Simulation summary

Crystal; Case; Theory; Remark; Result
clean Si(100)-p(2×2) with buckled dimers; "surface Si atom (bonded to 3 Si, and to O of the adsorbate; 0.4 Å below the adsorbate-free surface's top heavy atom) beside intact adsorbed HCHO, coverage 0.85 per nm²"; PBEsol ΔSCF on r²SCAN+rVV10 geometries; -; "Si 2p3/2 binding energy (referenced to the vacuum level of the adsorbate-free surface, calibrated to one measured line) 104.91 eV; ΔBE(Si 2p3/2) vs. the substrate peak 0.57 eV"
bare α-quartz SiO2(0001), closed by siloxane bridges; -; PBEsol ΔSCF on r²SCAN+rVV10 geometries; its lab check passed, but had no case like this; "Si 2p3/2 core-level binding energy of an interior atom about 4 Å below the surface (relative to vacuum, calibrated against one experimental peak) 108.74 eV; O 1s core-level binding energy of an interior atom about 4 Å below the surface (relative to vacuum, calibrated against one experimental peak) 538.28 eV"